r2SCAN meta-GGA run on orthorhombic Hf₄MgNi₆Ti [Imm2], -0.5% biaxial strain in the (001) plane finished: mean atomic volume = 15.1 Å3/atom
DFT (PBEsol) run on Ag4Zn5Al [P4/mmm] finished: enthalpy of formation = -0.03 eV per atom